PBEsol predicts that trigonal Zn<sub>6</sub>SSe<sub>2</sub>Te<sub>3</sub> in P3m1, No. 156 has a theoretical band gap of 0.37 eV.